Simulation summary

IrGe (Pnma)
functional: r2SCAN meta-GGA
shear modulus: 68 GPa
Young's modulus: 182 GPa

RaTe2 (C2/c)
functional: r2SCAN meta-GGA
formation energy: -1.35 eV per atom